First-principles data

formula  case  theory  remark  result
180° polarization domain wall on the (100) plane of orthorhombic HfO2 (space group No. 29, Pca2_1)  with the tetragonal pattern reversed and the polar layers in register, at -1% biaxial strain across the polar axis  HSE06 on r2SCAN+rVV10 geometries  not checked against measurements  wall energy 271.8 mJ/m²; barrier for the whole wall to move one step (with oxygen crossing the cation plane) 37.7 mJ/m²
180° polarization domain wall on the (010) plane of orthorhombic ZrO2 (space group No. 29, Pca2_1)  with the tetragonal pattern reversed and the polar layers in register, which is locally Pbca, strained across the polar axis by -3% along a and 0% along b  r2SCAN  not checked against measurements  wall energy -34.4 mJ/m²; barrier for the whole wall to move one step (with oxygen staying in its cation tetrahedron) 317.6 mJ/m²; change in polarization across the wall (with oxygen staying in its cation tetrahedron) 112.8 μC/cm²
180° polarization domain wall on the (100) plane of orthorhombic Hf0.5Zr0.5O2 (space group No. 29, Pca2_1)  with the tetragonal pattern kept and the polar layers in register, cations ordered in planes that alternate along c  RPA@r2SCAN on r2SCAN+rVV10 geometries  not checked against measurements; the cell's two walls differ; in a short cell, with convergence untested  wall energy 236 mJ/m²; barrier for the whole wall to move one step (with oxygen staying in its cation tetrahedron) 97.0 mJ/m²
180° domain wall on the (31-40) plane in wurtzite GaN  an IDB* with a kink every 3½ cells, whose step moves those kinks, at -1% biaxial strain across the polar axis  r2SCAN+rVV10  not checked against measurements  wall energy 404.5 mJ/m²; barrier for the whole wall to move one step 166.8 mJ/m²; field that removes the barrier for the whole wall to move at 0 K 28 MV/cm; change in polarization across the wall 276.6 μC/cm²